Task: estimate the DFT (PBEsol) result for CdZn4S2Se3 (space group R3m).
Answer: elastic modulus C13 41.79 GPa, elastic modulus C33 120.7 GPa, elastic modulus C44 22.61 GPa, Hill-averaged Poisson ratio 0.323, aggregate compressional wave velocity VP 4.481 km/s and polycrystalline shear wave velocity 2.290 km/s